Simulation summary

Task: estimate the DFT-HSE06 result for TiVMo2Pd2 (Imma).
Answer: formation energy -0.36 eV/atom

Task: estimate the r²SCAN+D3(BJ) result for a two-dimensional (2D) nanosheet of HfZrS$_{3}$Se (C2/m, No. 12) (layer number N = 1).
Answer: formation energy -1.72 eV/atom

Task: estimate the PET-MAD-S 1.6 (machine-learned potential) result for RbNa2Bi (Fm-3m).
Answer: formation energy -0.51 eV/atom

Q: What does PET-OMat-S (machine-learned potential) give for Co4Ga3Ge (P4/mmm)?
A: The formation energy is -0.21 eV/atom.

Task: estimate the PET-MAD-S 1.6 (machine-learned potential) result for HgIn$_{4}$P$_{4}$S (R3m, No. 160).
Answer: formation energy -0.36 eV/atom

Q: What does SG4 give for Ba$_{3}$Sr$_{3}$Mg$_{2}$ (Immm, No. 71) (remark: doubtful: it includes the strain energy of another functional's geometry)?
A: The formation energy is -0.02 eV/atom.

Task: estimate the mBEEF result for Na$_{2}$AgBi$_{3}$ZrS$_{8}$ (C2/m, No. 12) (remark: doubtful: it includes the strain energy of another functional's geometry).
Answer: formation energy -0.84 eV/atom

Task: estimate the DFT (LDA) result for SrCuBi (P-6m2) (remark: doubtful: it includes the strain energy of another functional's geometry).
Answer: formation energy -0.51 eV/atom

Q: What does DFT-r2SCAN give for Sc$_{5}$SiSe$_{4}$ (I4/m, No. 87)?
A: The formation energy is -1.69 eV/atom.

Q: What does r²SCAN+SOC give for Cu4Ge2SeSTe4 (Cm) (remark: doubtful: it includes the strain energy of another functional's geometry)?
A: The formation energy is -0.16 eV/atom.

Task: estimate the vdW-DF-C09 result for Ca$_{2}$NiC$_{2}$ (P$\bar{3}$m1, No. 164) (remark: doubtful: it includes the strain energy of another functional's geometry).
Answer: formation energy -0.13 eV/atom

Task: estimate the DFT-r2SCAN result for Mg$_{2}$PbS$_{3}$ (P$\bar{3}$m1, No. 164).
Answer: formation energy -1.30 eV/atom

Q: What does r²SCAN+rVV10 give for a two-dimensional (2D) nanosheet of Zr$_{2}$Se$_{3}$Te (Cc, No. 9) (layer number N = 1) (remark: doubtful: it includes the strain energy of another functional's geometry)?
A: The formation energy is -1.36 eV/atom.

Q: What does DFT-PBEsol give for BaMgO$_{2}$ (P4/nmm, No. 129)?
A: The formation energy is -2.65 eV/atom.

Q: What does DFT-r2SCAN give for Mg3TiNi4 (P4/mmm)?
A: The formation energy is -0.19 eV/atom.

Q: What does DFT-r2SCAN give for Zr$_{3}$Ni$_{4}$Si$_{4}$ (Immm, No. 71)?
A: The formation energy is -0.92 eV/atom.

Q: What does MACE-MPA-0 (machine-learned potential) give for YCu2O4 (I41/a)?
A: The formation energy is -1.81 eV/atom.

Task: estimate the MS-B86bl result for Mg$_{3}$Zn$_{2}$In (P4/mmm, No. 123) (remark: doubtful: it includes the strain energy of another functional's geometry).
Answer: formation energy -0.10 eV/atom

Task: estimate the PET-OMat-S (machine-learned potential) result for Hf3Zr3FeBi2 (P-62m).
Answer: formation energy -0.29 eV/atom

Task: estimate the DFT-PBEsol result for Co3CuAl3 (R3m) (remark: doubtful).
Answer: formation energy -0.06 eV/atom

Q: What does DFT-r2SCAN give for CaTi$_{2}$Ir$_{2}$ (I4/mmm, No. 139)?
A: The formation energy is -0.80 eV/atom.

Task: estimate the PET-OMat-S (machine-learned potential) result for CoMg$_{3}$In (P4/mmm, No. 123).
Answer: formation energy 0.19 eV/atom

Task: estimate the DFT-HSE06 result for Sc$_{3}$Cu$_{3}$Se$_{4}$S$_{2}$ (Cm, No. 8).
Answer: formation energy -1.39 eV/atom

Task: estimate the DFT-HSE06 result for CaLa5Au6 (Immm) (remark: doubtful: it includes the strain energy of another functional's geometry).
Answer: formation energy -0.79 eV/atom

Q: What does r²SCAN+SOC give for ScPt$_{2}$Si$_{2}$ (P4/nmm, No. 129) (remark: doubtful: it includes the strain energy of another functional's geometry)?
A: The formation energy is -1.02 eV/atom.

Q: What does DFT-r2SCAN give for CaPtGe (Imm2)?
A: The formation energy is -0.98 eV/atom.

Task: estimate the DFT-r2SCAN result for MgLaGa$_{2}$Al (I$\bar{4}$m2, No. 119).
Answer: formation energy -0.56 eV/atom

Q: What does r²SCAN+SOC give for RhCu$_{8}$ (I4/mmm, No. 139) (remark: doubtful: it includes the strain energy of another functional's geometry)?
A: The formation energy is 0.01 eV/atom.

Task: estimate the DFT-r2SCAN result for In$_{3}$Ga$_{2}$As$_{2}$Sb$_{3}$ (C2, No. 5).
Answer: formation energy -0.30 eV/atom

Q: What does MACE-MPA-0 (machine-learned potential) give for PtPd$_{4}$Se$_{8}$ (R$\bar{3}$m, No. 166)?
A: The formation energy is -0.24 eV/atom.

Task: estimate the PET-OMat-S (machine-learned potential) result for AlGa7P4As4 (P-1).
Answer: formation energy -0.01 eV/atom

Task: estimate the RPA@r²SCAN result for NiOsAl$_{4}$B$_{4}$ (P4/m, No. 83).
Answer: formation energy -0.21 eV/atom